{"formula": "OH-terminated a-InGaZnO4 with 3.4 HF/nm² adsorbed (rearranged structure)", "case": "1.16 nm² surface cell", "xc": "r²SCAN+rVV10", "remark": "a rebuilt layer, which a real surface needn't reach; one patch of a glass that a learned potential made", "number of broken back bonds in the cell": 3}
{"formula": "non-crystalline SiO2 with 4.1 surface OH groups per square nanometer", "case": "reaction O-[C3H9Si]* + Hf(OtBu)4 → O-Hf(OtBu)3* + [C3H9Si]OtBu (Hf(OtBu)4 = tetrakis(tert-butoxo)hafnium) at a full inhibitor layer of (dimethylamino)trimethylsilane (bound by SiMe3(NMe2) + H* → SiC3H9* + C2H7N; 2.8 per nm²), supercell area 1.45 nm², p_gas = 10 Pa", "xc": "transition-state theory on optB88-vdW//r²SCAN+rVV10", "remark": "not checked against measurements; one patch of a glass that a learned potential made; the slab has a lower form; with estimated vibrations", "log10 of the net rate per site in s⁻¹, ignoring competing reactions (150 °C)": -29.0, "log10 of the net rate per site in s⁻¹, ignoring competing reactions (250 °C)": -25.1, "log10 of the net rate per site in s⁻¹, ignoring competing reactions (350 °C)": -22.4}
{"formula": "hydroxylated monoclinic HfO2(001), with 7.6 bridging OH per nm²", "case": "C atom (in C6H16HfN2; bonded to 2 H, N and C; one of 2 alike) of the adsorbed product of the step O-H* + O-Hf(NEtMe)3* → (O)2Hf(NEtMe)2* + HNEtMe (earlier: Hf(NEtMe)4 binds at O-H and loses NEtMe as HNEtMe), coverage 0.95 per nm²", "xc": "HSE06 ΔSCF on r²SCAN+rVV10 geometries", "remark": "its lab check passed, but had no case like this; the product may have lower forms", "core-level C 1s binding energy (from the vacuum level of the adsorbate-free surface, calibrated to one measured line) [eV]": 290.81}
{"formula": "SiH2I2 on CH3-terminated Si(111), all top-layer Si dangling bonds capped by CH3", "case": "intact molecule, surface coverage 0.87 nm^-2", "xc": "r²SCAN+rVV10", "shortest nonbonded distance from adsorbate I to surface H [Å]": 3.32, "largest change in I-Si bond length on adsorption [Å]": 0.003, "largest change in Si-H bond length on adsorption [Å]": 0.001}
{"formula": "clean molybdenum (110) surface", "case": "reaction SiMe3(NHSiMe3) → C6H18NSi2* + H* (by C-H scission; SiMe3(NHSiMe3) = hexamethyldisilazane), 1.12 nm² supercell", "xc": "optB88-vdW//r²SCAN+rVV10", "remark": "r2SCAN+rVV10 missed its lab check on barriers", "activation barrier (from the adsorbed state) [eV]": 0.47, "transition-state energy (relative to the separated reactants) [eV]": -0.45}
{"formula": "gas-phase reaction Ge(iPr)4 → Ge(iPr)3 + iPr", "xc": "CCSD(T)//PBE0-D3(BJ)", "bond dissociation enthalpy at 298 K [kJ/mol]": 306.0}
{"formula": "polar Pca2₁ phase of Hf0.5Zr0.5O2 with 6.25 cat.% Ga and compensating vacancies on 1.56% of O sites", "case": "-2% biaxially strained (001) film, disorder represented by a single Hf15Zr15Ga2O63 SQS, concerted polarization flip along the tetragonal pathway", "xc": "HSE06 on r²SCAN+rVV10 geometries", "computed band gap (at the transition state) [eV]": 5.23}
{"formula": "dissociation of gas-phase BCl2⁺ into BCl⁺ and Cl", "xc": "ωB97M-V//ωB97X-D3(BJ)", "remark": "not checked against measurements", "dissociation energy at 0 K [eV]": 6.11}
{"formula": "adsorbate-free Ru(0001)", "case": "Ru atom (bonded to 7 C, and to 3 Ru of the surface) of intact adsorbed tricarbonyl(2,3-dimethylbutadiene)ruthenium, adsorbed at a surface density of 0.99 × 10¹⁴ per cm²", "xc": "r²SCAN ΔSCF on r²SCAN+rVV10 geometries", "remark": "not checked against measurements; at best metastable, as a reacted form is lower; less sure for a transition metal in a compound", "core-level Ru 3d5/2 binding-energy shift (relative to Ru bonded to 7 C in gaseous Ru(dmbd)(CO)3, after adding the adsorbate-free surface's work function) [eV]": -1.75, "initial-state part of the Ru 3d5/2 shift (relative to Ru bonded to 7 C in gaseous Ru(dmbd)(CO)3, after adding the adsorbate-free surface's work function) [eV]": 0.65, "final-state (screening) part of the Ru 3d5/2 shift (relative to Ru bonded to 7 C in gaseous Ru(dmbd)(CO)3, after adding the adsorbate-free surface's work function) [eV]": -2.40}
{"formula": "uncharged aqueous species [RuOF4(H2O)]", "case": "octahedral structure, 2S + 1 = 3", "xc": "B3LYP-D4/C-PCM with no outer waters", "highest harmonic wavenumber [cm-1]": 3786}
{"formula": "p(2×2)-O/Ir(111) (0.25 ML, fcc hollow)", "case": "C atom (bonded to 3 H and N; one of 8 alike) of intact adsorbed Ti(NMe2)4, adsorbed at a surface density of 0.98 × 10¹⁴ per cm²", "xc": "r²SCAN+rVV10", "remark": "partly dissociated, with a bond stretched by over 18%", "shortest bond length C-H [Å]": 1.08, "longest bond length C-H [Å]": 1.10, "bond length C-N [Å]": 1.47, "height above the adsorbate-free surface's top heavy atom [Å]": 1.9}
{"formula": "non-crystalline Al2O3 with 7.2 surface OH groups per square nanometer", "case": "reaction MoCl5 → MoCl4* + Cl* at a full inhibitor layer of dichlorodimethylsilane (bound by SiMe2Cl2 + H* → SiC2H6Cl* + HCl; 3.6 per nm²), supercell area 1.11 nm², p_gas = 10 Pa", "xc": "transition-state theory on rev-vdW-DF2//r²SCAN+rVV10", "remark": "not checked against measurements; a surface atom is drawn up, over an unknown barrier; an inhibitor lifts off the surface, over an unknown barrier; from a constrained structure, not a true saddle; includes a rearrangement of the surface; one patch of a glass that a learned potential made; other bonds change too; the slab has a lower form; the top may be a constrained point on the way into the layer; with estimated vibrations", "log10 of the rate constant of the reaction from the adsorbed state in s⁻¹ (400 °C)": -14.5}
{"formula": "breaking of the Si-O bond in a cluster model of SiO2, Si(OH)3-OSi(OH)3, on reaction with H2PO4⁻ in the aqueous phase", "case": "with 3 extra explicit water molecules and 1 M etchant, via an associative route", "xc": "r²SCAN-D4/SMD//B3LYP-D4", "remark": "this method missed its lab check; the change with temperature is unreliable", "log10 of the Eyring rate per bond in s⁻¹ (80 °C, 1 mol/L of etchant)": 3.1, "log10 of the Eyring rate per bond in s⁻¹ (160 °C, 1 mol/L of etchant)": 3.9}
{"formula": "the gas-phase reaction Co(acac)3 + H2 → CoH(acac)2 + Hacac", "case": "acac: acetylacetonato", "xc": "r²SCAN-D4//PBE0-D3(BJ)", "remark": "not checked against measurements; oxidative addition wasn't searched", "activation enthalpy at 298 K (one step, from separated reactants) [kJ/mol]": 173.9}
{"formula": "EtOH adsorbed on Ge(100)-(2×1), with one Cl on each dimer atom", "case": "coverage 0.78 per nm², intact", "xc": "ωB97M-V//r²SCAN+rVV10", "remark": "not checked against measurements", "adsorption energy (negative if bound) [eV]": -0.48}
{"formula": "aqueous-phase Si–O bond scission in the SiO2 cluster model Si(OSiH3)F2-OSiH3 by CH3COOH", "case": "with 3 extra explicit water molecules and 1 M etchant, via an associative route", "xc": "B3LYP-D4/C-PCM", "remark": "this method missed its lab check", "Gibbs energy rise at 25 °C (between the two points that set ωB97M-V's barrier) [kJ/mol]": 86.1}
{"formula": "gas-phase abstraction Ru(PhEt)(chd) + OH → Ru(cyclo[C(CHCH3)CHCHCHCHCH])(chd) + H2O", "case": "PhEt: ethylbenzene, chd: 1,3-cyclohexadiene", "xc": "transition-state theory with Eckart tunneling on PW6B95-D3(BJ)//ωB97X-D3(BJ)", "remark": "not checked against measurements; in ωB97M-V at 300 °C it's limited by collisions, so only an upper bound; overstated, as the saddle lies below the reactants; a second search found a slower path, over a saddle", "log10 of the rate constant in cm³ molecule⁻¹ s⁻¹ (100 °C, high-pressure limit)": -9.3, "log10 of the rate constant in cm³ molecule⁻¹ s⁻¹ (200 °C, high-pressure limit)": -9.2, "log10 of the rate constant in cm³ molecule⁻¹ s⁻¹ (300 °C, high-pressure limit)": -9.2, "log10 of the rate constant in cm³ molecule⁻¹ s⁻¹ (400 °C, high-pressure limit)": -9.4}